DFT results

| Compound | Space group | Method | Mean imaginary part of the interband dielectric function from 800 to 2500 nm |
|---|---|---|---|
| AlCuTi | No. 63 | r2SCAN | 30 |